Computed values

crystal & system & theory & remark & binding energy against dissociation into 4 free H atoms (positive = bound), with charge 0 conserved [eV] & energy to remove 4 H atoms to the free-atom limit, Fermi level at the Si midgap [eV] \\
\hline
Si vacancy with 4 added H atoms near the Si4O5N2/Si(001) interface & 3.4 Å on the silicon side of interface no. 1 & HISS & one site in one model; a nearby site is lower; a lower state of another sort isn't counted; a broken-symmetry spin state; not checked against measurements & 13.15 & 13.15 \\